First-principles data

rutile-type TiO2 with 1 Si substituted for Ti per 8 formula units, (101) film clamped to the lattice of IrO2, space group P-1, the ideal rutile cell's axes | PBEsol on r2SCAN+rVV10 geometries (remark: not checked against measurements) | site-averaged aa component of the O Born effective charge tensor -2.93 e | average Born dynamical charge of O along b -2.82 e | site-averaged BEC of O along c -3.49 e
perovskite-phase SrTiO3, (001) film at +3% biaxial strain, space group Ima2, pseudocubic axes a ≤ b | PBEsol on r2SCAN+rVV10 geometries (remark: not checked against measurements) | site-averaged aa component of the O Born effective charge tensor -2.79 e | average Born dynamical charge of O along b -2.79 e | site-averaged BEC of O along c -3.15 e
(Al, Cl) co-doped rutile TiO2 with 1 Al replacing Ti and 1 Cl replacing O in 8 formula units, lowest arrangement found, stress-free, space group Cm, the ideal rutile cell's axes a ≤ b | PBEsol on r2SCAN+rVV10 geometries (remark: not checked against measurements) | site-averaged aa component of the O Born effective charge tensor -2.69 e | average Born dynamical charge of O along b -2.69 e | site-averaged BEC of O along c -3.32 e | site-averaged aa component of the Cl Born effective charge tensor -1.25 e | average Born dynamical charge of Cl along b -1.25 e | site-averaged BEC of Cl along c -1.32 e
B-substituted rutile TiO2 (12-f.u. supercell, 2 B_Ti, 1 oxygen vacancy), lowest arrangement found, stress-free, space group P1, the ideal rutile cell's axes a ≤ b | PBEsol on r2SCAN+rVV10 geometries (remark: not checked against measurements; the rutile cell is partly reconstructed; the rutile cell can't hold a distortion that may lower it) | site-averaged aa component of the O Born effective charge tensor -2.72 e | average Born dynamical charge of O along b -2.70 e | site-averaged BEC of O along c -3.09 e
perovskite-phase LaScO3, (111) film at +2% biaxial strain, space group P21/c, pseudocubic axes a ≤ b ≤ c | PBEsol on r2SCAN+rVV10 geometries (remark: not checked against measurements) | site-averaged aa component of the O Born effective charge tensor -2.79 e | average Born dynamical charge of O along b -2.79 e | site-averaged BEC of O along c -2.65 e
(Gd, F) co-doped rutile TiO2 with 1 Gd replacing Ti and 1 F replacing O in 8 formula units, lowest arrangement found, stress-free, space group P1, the ideal rutile cell's axes a ≤ b | PBEsol on r2SCAN+rVV10 geometries (remark: not checked against measurements) | site-averaged aa component of the O Born effective charge tensor -2.78 e | average Born dynamical charge of O along b -2.79 e | site-averaged BEC of O along c -3.30 e | site-averaged aa component of the F Born effective charge tensor -1.56 e | average Born dynamical charge of F along b -1.54 e | site-averaged BEC of F along c -1.88 e
Ruddlesden-Popper phase Ba4Hf3O10, stress-free, space group I4/mmm, the ideal Ruddlesden-Popper cell's axes a ≤ b | PBEsol on r2SCAN+rVV10 geometries (remark: not checked against measurements) | site-averaged aa component of the O Born effective charge tensor -2.80 e | average Born dynamical charge of O along b -2.80 e | site-averaged BEC of O along c -2.80 e
Ti-site co-substituted CaTiO3 perovskite (1 Sc + 1 Ta, 8-f.u. cell), lowest arrangement found, stress-free, space group P1, pseudocubic axes a ≤ b ≤ c | PBEsol on r2SCAN+rVV10 geometries (remark: not checked against measurements) | site-averaged aa component of the O Born effective charge tensor -2.98 e | average Born dynamical charge of O along b -2.97 e | site-averaged BEC of O along c -2.93 e
MgO in the rock-salt structure with Be occupying 3 of the 16 Mg sites in the cell, one quasi-random cell, stress-free, space group P1, pseudocubic axes a ≤ b ≤ c | PBEsol on r2SCAN+rVV10 geometries (remark: not checked against measurements) | site-averaged aa component of the O Born effective charge tensor -1.95 e | average Born dynamical charge of O along b -1.97 e | site-averaged BEC of O along c -1.95 e
MgO in the rock-salt structure with Be occupying 1 of the 16 Mg sites in the cell, (111) film at -2% biaxial strain, space group Cm, pseudocubic axes a ≤ b ≤ c | PBEsol on r2SCAN+rVV10 geometries (remark: not checked against measurements) | site-averaged aa component of the O Born effective charge tensor -1.96 e | average Born dynamical charge of O along b -1.96 e | site-averaged BEC of O along c -1.96 e
perovskite CaTiO3, (001) film at -1% biaxial strain, space group Pm, pseudocubic axes a ≤ b | PBEsol on r2SCAN+rVV10 geometries (remark: not checked against measurements) | site-averaged aa component of the O Born effective charge tensor -3.14 e | average Born dynamical charge of O along b -3.14 e | site-averaged BEC of O along c -3.06 e
periodic stack of TiO2 and SnO2 (001) layers sharing one rutile lattice, 2 and 2 cation planes in turn, stress-free, space group P-421m, the ideal rutile cell's axes a ≤ b | PBEsol on r2SCAN+rVV10 geometries (remark: not checked against measurements) | site-averaged aa component of the O Born effective charge tensor -2.64 e | average Born dynamical charge of O along b -2.64 e | site-averaged BEC of O along c -2.93 e
anatase-phase TiO2 with 2 Sc substituted for Ti and 1 O atom removed in a cell of 8 formula units, lowest arrangement found, stress-free, space group P1, the ideal anatase cell's axes a ≤ b | PBEsol on r2SCAN+rVV10 geometries (remark: not checked against measurements; the anatase cell is probably only metastable; the anatase cell is partly reconstructed) | site-averaged aa component of the O Born effective charge tensor -2.64 e | average Born dynamical charge of O along b -2.48 e | site-averaged BEC of O along c -2.60 e
rutile-type TiO2 with 1 Hf substituted for Ti per 16 formula units, stress-free, space group Fmmm, the ideal rutile cell's axes a ≤ b | PBEsol on r2SCAN+rVV10 geometries (remark: not checked against measurements) | site-averaged aa component of the O Born effective charge tensor -3.11 e | average Born dynamical charge of O along b -3.11 e | site-averaged BEC of O along c -3.77 e
MgO in the rock-salt structure with Be occupying 2 of the 16 Mg sites in the cell, one quasi-random cell, (111) film clamped to the lattice of TiN, space group P1, pseudocubic axes a ≤ b ≤ c | PBEsol on r2SCAN+rVV10 geometries (remark: not checked against measurements) | site-averaged aa component of the O Born effective charge tensor -1.96 e | average Born dynamical charge of O along b -1.96 e | site-averaged BEC of O along c -1.97 e
Ga-substituted rutile TiO2 (8-f.u. supercell, 2 Ga_Ti, 1 oxygen vacancy), lowest arrangement found, (101) film clamped to the lattice of RuO2, space group P1, the ideal rutile cell's axes | PBEsol on r2SCAN+rVV10 geometries (remark: not checked against measurements; for one orientation of the dopants) | site-averaged aa component of the O Born effective charge tensor -2.84 e | average Born dynamical charge of O along b -2.72 e | site-averaged BEC of O along c -3.19 e
rutile TiO2 with 1 Hf for Ti in 8 formula units, (110) film clamped to the lattice of IrO2, space group Imm2, the ideal rutile cell's axes a ≤ b | PBEsol on r2SCAN+rVV10 geometries (remark: not checked against measurements; functionals give different space groups; for one orientation of the dopants) | site-averaged aa component of the O Born effective charge tensor -3.16 e | average Born dynamical charge of O along b -3.16 e | site-averaged BEC of O along c -3.37 e
Ruddlesden-Popper phase Ca3Zr2O7, stress-free, space group Cmc21, the ideal Ruddlesden-Popper cell's axes a ≤ b | PBEsol on r2SCAN+rVV10 geometries (remark: not checked against measurements) | site-averaged aa component of the O Born effective charge tensor -2.65 e | average Born dynamical charge of O along b -2.65 e | site-averaged BEC of O along c -2.55 e
tungsten-doped TiO2 (anatase) with titanium vacancies (Ti sites per 8 f.u.: 2 substituted, 1 empty), lowest arrangement found, stress-free, space group P2, the ideal anatase cell's axes a ≤ b | PBEsol on r2SCAN+rVV10 geometries (remark: not checked against measurements) | site-averaged aa component of the O Born effective charge tensor -2.84 e | average Born dynamical charge of O along b -2.84 e | site-averaged BEC of O along c -2.48 e
perovskite-phase SrZrO3, (001) film at +3% biaxial strain, space group Pnma, pseudocubic axes a ≤ b | PBEsol on r2SCAN+rVV10 geometries (remark: not checked against measurements) | site-averaged aa component of the O Born effective charge tensor -2.79 e | average Born dynamical charge of O along b -2.79 e | site-averaged BEC of O along c -2.85 e
O-site co-substituted BaTiO3 perovskite (1 N + 1 F, 8-f.u. cell), lowest arrangement found, stress-free, space group Cm, pseudocubic axes a ≤ b ≤ c | PBEsol on r2SCAN+rVV10 geometries (remark: not checked against measurements) | site-averaged aa component of the O Born effective charge tensor -3.22 e | average Born dynamical charge of O along b -3.22 e | site-averaged BEC of O along c -2.66 e | site-averaged aa component of the N Born effective charge tensor -1.98 e | average Born dynamical charge of N along b -1.98 e | site-averaged BEC of N along c -6.09 e
perovskite-phase SrHfO3, (110) film at +2% biaxial strain, space group Pnma, pseudocubic axes a ≤ b | PBEsol on r2SCAN+rVV10 geometries (remark: not checked against measurements) | site-averaged aa component of the O Born effective charge tensor -2.75 e | average Born dynamical charge of O along b -2.75 e | site-averaged BEC of O along c -2.72 e
rock-salt MgO with 2 Be for Mg in 16 formula units, one quasi-random cell, stress-free, space group Cm, pseudocubic axes a ≤ b ≤ c | PBEsol on r2SCAN+rVV10 geometries (remark: not checked against measurements) | site-averaged aa component of the O Born effective charge tensor -1.96 e | average Born dynamical charge of O along b -1.96 e | site-averaged BEC of O along c -1.97 e
rutile TiO2 with 2 Sc for Ti and 1 O vacancy in 8 formula units, lowest arrangement found, (110) film clamped to the lattice of MoO2, space group Cm, the ideal rutile cell's axes a ≤ b | PBEsol on r2SCAN+rVV10 geometries (remark: not checked against measurements; for one orientation of the dopants) | site-averaged aa component of the O Born effective charge tensor -2.45 e | average Born dynamical charge of O along b -2.39 e | site-averaged BEC of O along c -2.99 e